DFT results

[HSE06 on r²SCAN geometries] amorphous In-Ga-Zn oxide (In:Ga:Zn = 2:1:3), 24 In atoms, defect-free, quenched sample 5 (remark: such values missed their lab check, which had only other elements; a learned potential made the glass): overall mean magnitude of the ¹¹⁵In NMR quadrupolar coupling C_Q = 197 MHz, mean absolute ¹¹⁵In C_Q of the 10 InO5 sites = 221 MHz, mean absolute ¹¹⁵In C_Q of the 12 InO6 sites = 168 MHz
[HSE06 on r²SCAN geometries] amorphous oxide with a metal composition of In:Ga:Zn = 4:1:1, 48 In atoms, defect-free, quenched sample 5 (remark: such values missed their lab check, which had only other elements; a learned potential made the glass): overall mean magnitude of the ¹¹⁵In NMR quadrupolar coupling C_Q = 215 MHz, mean absolute ¹¹⁵In C_Q of the 20 InO5 sites = 254 MHz, mean absolute ¹¹⁵In C_Q of the 28 InO6 sites = 188 MHz
[r2SCAN] amorphous oxide with a metal composition of In:Ga:Zn = 1:4:1, 12 In atoms, defect-free, quenched sample 8 (remark: such values missed their lab check, which had only other elements; a learned potential made the glass): overall mean magnitude of the ¹¹⁵In NMR quadrupolar coupling C_Q = 168 MHz, mean absolute ¹¹⁵In C_Q of the 3 InO5 sites = 172 MHz, mean absolute ¹¹⁵In C_Q of the 7 InO6 sites = 152 MHz
[LAK on r²SCAN geometries] amorphous oxide with a metal composition of In:Ga:Zn = 2:1:2, defect-free (remark: such values missed their lab check, which had only other elements; a learned potential made the glass): ¹¹⁵In C_Q magnitude averaged over sites and over 7 quenched models = 196 MHz, mean ¹¹⁵In NQCC magnitude (C_Q, lowest of 7 quenched configurations) = 187 MHz, average magnitude of the ¹¹⁵In quadrupole coupling constant C_Q, highest of 7 melt-quenched structures = 209 MHz, 1σ sample-to-sample spread in the mean absolute ¹¹⁵In quadrupolar coupling constant C_Q across 7 quenched samples = 9 MHz
[r2SCAN] amorphous In-Zn oxide (In:Zn = 1:5), 12 In atoms, defect-free, quenched sample 5 (remark: such values missed their lab check, which had only other elements; a learned potential made the glass): overall mean magnitude of the ¹¹⁵In NMR quadrupolar coupling C_Q = 209 MHz, mean absolute ¹¹⁵In C_Q of the 3 InO5 sites = 238 MHz, mean absolute ¹¹⁵In C_Q of the 7 InO6 sites = 185 MHz
[r2SCAN] amorphous oxide with a metal composition of In:Ga:Zn = 2:3:1, 24 In atoms, defect-free, quenched sample 4 (remark: such values missed their lab check, which had only other elements; a learned potential made the glass): overall mean magnitude of the ¹¹⁵In NMR quadrupolar coupling C_Q = 219 MHz, mean absolute ¹¹⁵In C_Q of the 17 InO5 sites = 222 MHz, mean absolute ¹¹⁵In C_Q of the 6 InO6 sites = 194 MHz
[r²SCAN with semicore states] amorphous oxide with a metal composition of In:Ga:Zn = 1:2:1, defect-free (remark: such values missed their lab check, which had only other elements; a learned potential made the glass): ¹¹⁵In C_Q magnitude averaged over sites and over 8 quenched models = 230 MHz, mean ¹¹⁵In NQCC magnitude (C_Q, lowest of 8 quenched configurations) = 210 MHz, average magnitude of the ¹¹⁵In quadrupole coupling constant C_Q, highest of 8 melt-quenched structures = 261 MHz, 1σ sample-to-sample spread in the mean absolute ¹¹⁵In quadrupolar coupling constant C_Q across 8 quenched samples = 18 MHz